Simulation summary

rev-vdW-DF2 run on reaction Rh(C2H4)2(acac)* → Rh(C2H4)2* + acac* on Rh(111) precovered with 10.2 Si per nm², 1.57 nm² cell, acac: acetylacetonate (remark: this method missed its lab check on clean surfaces' barriers; the saddle has no imaginary mode on a rigid slab; the surface itself rearranges) finished: energy of the transition state relative to the gas-phase reactant = -3.61 eV